crystal, space group, system, method, remark, result
Ni22Ge7Se4, "Amm2, #38", -, r2SCAN+rVV10, the magnetic order is undecided, net magnetic moment μ 0.01 μB per atom
Na2LiBa4AgTe4F4, P222, (112) surface, r2SCAN+rVV10, -, surface energy per unit area 0.48 J m⁻²
Be2SnSiAs4, "C2, #5", -, HSE06, -, calculated minimum direct band gap 1.65 eV; calculated electronic band gap Eg with SOC included 1.45 eV
TlGd4Al3Ta2O16, "P2_1/c, #14", -, r2SCAN+rVV10, the magnetic order is undecided, highest magnetic moment on any atom 6.86 μB; magnetization 0.00 T; magnetic energy difference ΔE = E_other − EFM (lowest-energy other order) -2 meV per magnetic atom
ScPt5Si, P4/mmm, (111) surface, PBEsol, -, surface energy per unit area 2.20 J m⁻²
cesium calcium tin bromide (Cs3CaSn2Br9), "Pnma, #62", -, r2SCAN+rVV10, -, density 4.33 g/cm³; decomposition energy (negative if stable) 1 meV/atom; energy of cohesion 3.31 eV per atom
Cs20Ag2Cu8GeNb8MoTe40, "C2, #5", -, r2SCAN, -, E_form -0.80 eV per atom
tantalum iron silicide (Ta4FeSi), "P4/mcc, #124", -, r2SCAN, -, highest magnetic moment on any atom 1.58 μB; magnetization 0.00 T; absolute DOS spin polarization at EF 0.00 %; magnetic energy difference ΔE = E_other − EFM (lowest-energy other order) -18 meV per magnetic atom
gallium hafnium selenide (GaHfSe3), "R3m, #160", -, r2SCAN+rVV10, -, E_form -1.04 eV per atom
BaAg35, P-6m2, (0001) surface, r2SCAN, -, surface energy per unit area 0.66 J m⁻²
LiSbO3, Pnna, -, r2SCAN+rVV10, -, net magnetic moment μ 0.00 μB per atom
gadolinium lutetium oxide (GdLuO3), "Pnma, #62", -, "r2SCAN+U ΔSCF, scaled to measurement", -, est. first 4f-to-5d transition energy of Ce(III) in absorption 3.66 eV